- In2GaF5 (C2/c), interstitial Ga: r2SCAN+rVV10 with HSE06 band edges no. of unpaired electrons for defect charge +3 0.00, no. of unpaired electrons for defect charge +1 0.00, no. of unpaired electrons for defect charge 0 1, no. of unpaired electrons for defect charge -1 0.00
- ZnRh₂Se₄ (Fd3̄m), Zn vacancy (VZn): r2SCAN with HSE06 band edges (remark: further charges may be stable) no. of unpaired electrons for defect charge +1 1, no. of unpaired electrons for defect charge 0 2, no. of unpaired electrons for defect charge -1 1, no. of unpaired electrons for defect charge -2 0.00
- KPa(AsO₄)₂ (P3̄m1), O vacancy (VO), 2d position, fractional coordinates 1/3, 2/3, 0.01: r2SCAN with HSE06 band edges (remark: further charges may be stable; The perfect crystal gains by a distortion that a defect or a carrier set off in another calculation, so it is probably unstable at 0 K, and these numbers are for the undistorted form; Its formation energy is below zero at every Fermi level, so either the crystal takes up this defect in bulk, or a competing phase that would limit it isn't listed) no. of unpaired electrons for defect charge +2 0.00, no. of unpaired electrons for defect charge +1 1, no. of unpaired electrons for defect charge 0 0.00
- La₂Pd₂O₅ (P4₂/m), O vacancy (VO), Wyckoff 2e, x = 0, y = 0, z = 0.25: r2SCAN with HSE06 band edges (remark: further charges may be stable) no. of unpaired electrons for defect charge +2 0.00, no. of unpaired electrons for defect charge +1 1
- LaNbO4 (I41/a), La on Nb's site: r2SCAN with HSE06 band edges (remark: further charges may be stable) no. of unpaired electrons for defect charge 0 0.00, no. of unpaired electrons for defect charge -1 1, no. of unpaired electrons for defect charge -2 0.00
- LaY₇O₁₂ (C2/c), Ni dopant on an Y site (NiY), 8f (0.22, 0.25, 0.72): r2SCAN with HSE06 band edges no. of unpaired electrons for defect charge +3 0.00, no. of unpaired electrons for defect charge +2 1, no. of unpaired electrons for defect charge +1 2, no. of unpaired electrons for defect charge 0 1, no. of unpaired electrons for defect charge -1 2, no. of unpaired electrons for defect charge -2 1
- monoclinic gallium telluride, Te vacancy (VTe), Wyckoff site 4i, x = 0.34, y = 0, z = 0.32: r2SCAN+rVV10 with HSE06 band edges no. of unpaired electrons for defect charge 0 0.00, no. of unpaired electrons for defect charge -1 1, no. of unpaired electrons for defect charge -2 0.00
- CsBa2Ta3O10 (P4/mmm), Ta vacancy, site 1d at 0.5 0.5 0.5: r2SCAN with HSE06 band edges no. of unpaired electrons for defect charge -1 0.00, no. of unpaired electrons for defect charge -4 1, no. of unpaired electrons for defect charge -5 0.00
- strontium indium sulfide (Fddd), S vacancy (VS), 32h site at (0.0, 0.09, 0.5): r2SCAN+rVV10 with HSE06 band edges (remark: further charges may be stable) no. of unpaired electrons for defect charge +2 0.00, no. of unpaired electrons for defect charge 0 0.00, no. of unpaired electrons for defect charge -1 1
- tetragonal garnet calcium metagermanate, Sb dopant on a Ge site (SbGe), on the 8d position, fractional coordinates 0, 0, 0.5: r2SCAN with HSE06 band edges no. of unpaired electrons for defect charge +1 0.00, no. of unpaired electrons for defect charge 0 1, no. of unpaired electrons for defect charge -1 0.00
- Y2ZnSe4 (Fd-3m), interstitial Se: r2SCAN+rVV10 with HSE06 band edges no. of unpaired electrons for defect charge +2 0.00, no. of unpaired electrons for defect charge +1 1, no. of unpaired electrons for defect charge 0 0.00
- alpha-zinc pyrovanadate, Zn-on-vanadium antisite (Zn_V): r2SCAN with HSE06 band edges (remark: further charges may be stable) no. of unpaired electrons for defect charge +2 1, no. of unpaired electrons for defect charge +1 0.00, no. of unpaired electrons for defect charge 0 1, no. of unpaired electrons for defect charge -2 1, no. of unpaired electrons for defect charge -3 0.00
- TiSi₂O₆ (C2/c), O vacancy (VO), 8f (0.14, 0.49, 0.96): r2SCAN with HSE06 band edges no. of unpaired electrons for defect charge +2 0.00, no. of unpaired electrons for defect charge +1 1, no. of unpaired electrons for defect charge 0 0.00
- AgBiSCl₂ (Cmcm), H in an interstitial position (Hᵢ): r2SCAN with HSE06 band edges no. of unpaired electrons for defect charge +1 0.00, no. of unpaired electrons for defect charge 0 1, no. of unpaired electrons for defect charge -1 0.00
- KAgO (I4/mmm), K interstitial (Kᵢ): r2SCAN with HSE06 band edges no. of unpaired electrons for defect charge +1 0.00, no. of unpaired electrons for defect charge 0 1
- palladium(II) selenide (P4₂/mbc), P dopant on a Se site (PSe), 8g site at (0.4, 0.9, 0.25): r2SCAN with HSE06 band edges (remark: further charges may be stable) no. of unpaired electrons for defect charge 0 1, no. of unpaired electrons for defect charge -1 0.00